First-principles data

crystal & space group & system & functional & remark & result \\
\hline
single adsorbed manganese atom on bare (0001)-oriented theta-TaN terminated by its tantalum plane & - & - & rev-vdW-DF2 & the same calculation in r2SCAN+rVV10 missed its lab check on metal adatoms & energy of adsorption from the free atom (negative for stable adsorption) -3.366 eV \\
a-In–Ga–Zn–O with cation ratio In:Ga:Zn = 4:1:1 & - & O atom (bonded to 1 In, 2 Ga and 1 Zn at 1.92 to 2.27 Å), pristine, quenched model 4 & r2SCAN with semicore states & such values missed their lab check; a learned potential made the glass; the sign means little, as η is near 1 & C_Q(¹⁷O) 2.80 MHz \\
aqueous reaction with reactants H$_{2}$O and SiH(GeH$_{3}$)$_{2}$(SiH$_{3}$) and products SiH(OH)(GeH$_{3}$)(SiH$_{3}$) and GeH$_{4}$ & - & 1 M undissociated species in pure water, implicit solvent only & ωB97M-V/C-PCM//B3LYP-D4 & checked against only a few measurements & Δ$_{r}$G(25 °C) -51.4 kJ mol⁻¹ \\
the gas-phase dissociative ionization e⁻ + Zr(vinyl)Cl3 → Zr(vinyl)Cl2 + Cl⁺ + 2 e⁻ & - & - & CCSD(T)//ωB97X-D3(BJ) & not checked against measurements & thermochemical threshold at 0 K 17.80 eV \\
Y/F co-substituted polar orthorhombic HfO$_{2}$, Y at 6.25% of the cation sublattice and F at 3.12% of the anion sublattice & - & stress-free cell, one SQS of composition Hf$_{30}$Y$_{2}$O$_{62}$F$_{2}$, uniform +P to -P reversal, polar ↔ spacer layers & DFT (PBEsol) & not checked against measurements; another path to the same state is lower & ΔE$_{sw}$ (switching barrier) 98.2 meV per formula unit \\
clean Si(001)-(2×1) surface, ε$_{xx}$ = ε$_{yy}$ = −1.5% & - & reaction BH3(g) → BH2* + H* (dissociative adsorption) at the two atoms of one dimer (bare Si and bare Si), surface supercell of 2.29 nm² & rev-vdW-DF2//r2SCAN+rVV10 & not checked against measurements & energy of adsorption before reaction, with negative values for bound states -1.92 eV; reaction energy with the separated reactants as the zero of energy, to the product -1.89 eV \\
dissociative electron capture by gaseous InH(NH$_{3}$) to form the InH⁻ anion and neutral NH$_{3}$ & - & - & r2SCAN-D4//ωB97X-D3(BJ) & not checked against measurements & thermochemical threshold at 0 K -0.04 eV \\
single gas-phase pair of neutral Y and W atoms & - & lowest electronic state found, relative to the separated-atom limit & scalar-relativistic PBE0 & not checked against measurements & interaction energy at a separation of 0.35 Å 9734.3 eV; interaction energy at a separation of 0.4 Å 6683.4 eV; interaction energy at a separation of 0.45 Å 4701.5 eV; interaction energy at a separation of 0.5 Å 3330.0 eV; interaction energy at a separation of 0.6 Å 1746.0 eV; interaction energy at a separation of 0.7 Å 993.2 eV \\
the reaction Ir(MeCp)(chd)* + O* → Ir(MeCp)* + cyclo[CH(O)CHCH2CH2CHCH]* on Ir(211) & - & chd: 1,3-cyclohexadiene & rev-vdW-DF2 & this method puts whole depositions too far uphill & reaction energy with each species adsorbed separately 0.07 eV \\
surface reaction HCOOH* + I* ⟶ HCOO* + HI* on the Cu(111) slab & - & - & harmonic transition-state theory on optB88-vdW//rev-vdW-DF2 & the same calculation in rev-vdW-DF2 missed its lab check on barriers & lg(k$_{f}$/s⁻¹) at 200 °C, site-normalised, unit coverages 2.4; lg(k$_{f}$/s⁻¹) at 300 °C, site-normalised, unit coverages 4.2; lg(k$_{f}$/s⁻¹) at 400 °C, site-normalised, unit coverages 5.4; log10 of the reverse rate constant in s⁻¹ at 300 °C, per site at unit coverages 12.8 \\
gas-phase reaction Ta(tBu)F4 → TaHF4 + Me2C=CH2 & - & - & transition-state theory on PBE0-D3(BJ) & not checked against measurements & log10 of the high-pressure-limit rate constant in s⁻¹ at 200 °C -2.5; log10 of the high-pressure-limit rate constant in s⁻¹ at 300 °C 0.1; log10 of the high-pressure-limit rate constant in s⁻¹ at 400 °C 2.0 \\
HfZrO4 & Pc & Al on Hf's site next to interstitial H, polar orthorhombic phase, Hf and Zr in alternate (001) planes, charge -2, C1 symmetry, local vibrational mode: the 2nd highest of 3 & r2SCAN meta-GGA & - & harmonic frequency shift on replacing the defect's hydrogen with deuterium -306.3 cm-1; ν(H)/ν(D) (harmonic, H → D at the defect) 1.352 \\